Calculated properties

At the HSE06 level, PtSe [P63/mmc, #194] shows a calculated E_g of 0.00 eV.
According to MACE-MPA-0 (machine-learned potential), MgLa2Co2 [Immm] (remark: doubtful: it relaxed to a cell whose proportions differ from the given one's by over 8%) has a Voigt–Reuss–Hill shear modulus of 10.76 GPa, an E_VRH of 29.92 GPa, a ν_VRH of 0.390, a v_L (polycrystal) of 3.102 km/s, a polycrystalline transverse sound velocity of 1.318 km/s and an elastic Debye temperature θ_D of 157.1 K.
At the r2SCAN level, Ba3CaAg4Se2Te2F4 [I4mm, #107] shows a ΔH_f of -2.20 eV atom⁻¹.
According to HSE06, the (10-10) surface of ZrV2 [P63/mmc] (13.4 Å film) (remark: doubtful: it includes the strain energy of another functional's geometry) has an E_surf of 1.88 J m⁻².
At the r2SCAN level, Ti2CSb(11-20) surface [R-3m, #166] (film 4.8 angstroms in thickness) shows an E_surf of 1.82 J m⁻².
According to r²SCAN+D3(BJ), Sn incorporated on the As sublattice (Sn_As) in H2InAsO5 [P-1, #2] (substituted fraction x = 1/4) has a net magnetic moment of the simulation cell (spin only) of 1 μB and a maximum local spin moment of 0.654 μB.
At the r2SCAN level, the (001) surface of Fe2GeO5 [Cmcm] (4.7 Å film) shows an E_surf of 1.22 J m⁻².
According to r2SCAN, InBP2 [P3m1, #156] has a ΔH_f of 0.07 eV atom⁻¹.
According to r²SCAN+D3(BJ), Ga substituting for Cd in MgCdZn2O4 [I-4] (1 in 5) has a calculated width of the largest electronic gap close to E_F of 1.377 eV and a calculated energy gap between occupied and unoccupied states of 0.000 eV.
At the AM05 level, Nb substituting for Ti in L12 TiAl3 [Pm-3m] (1 in 8) (remark: doubtful: it includes the strain energy of another functional's geometry) shows a substitution energy of 0.43 eV.
At the r2SCAN level, the (101) surface of V3B2 [P4/mbm] (9.2 Å film) shows a mean distance to the closest neighbouring atom of 2.045 Å, an extent of the slab's atomic coordinates along the surface normal of 8.587 Å and a shortest interatomic distance of 1.744 Å.
According to HSE06, the (10-10) surface of ThPtIn [P-62m] (6.5 Å film) (remark: doubtful: it includes the strain energy of another functional's geometry) has an E_surf of 1.57 J m⁻².
According to LDA, Bi3SbSe4Cl4 [Cm] has an effective mass of electrons of 0.25 m_0.
According to rMS-RPBEl, H2InPO5(100) surface [P-1, #2] (film 10.4 angstroms in thickness) has a calculated smallest valence-to-conduction band gap at the same k-point of 2.205 eV.
According to HSE06, Si3CGe2 [C2221, #20] has a calculated width of the largest electronic gap close to E_F of 0.847 eV and a calculated energy gap between occupied and unoccupied states of 0.847 eV.
At the PBEsol level, a neutral N monovacancy (V_N) (next to 3 In and 1 Sc) in ScIn3GaN5 [R3m, #160] (30-atom host supercell) (remark: doubtful: the moment doesn't fit the electron count, so bands are partly filled on this k-mesh) shows a net magnetic moment of the simulation cell (spin only) of 0.875 μB and a maximum local spin moment of 0.078 μB.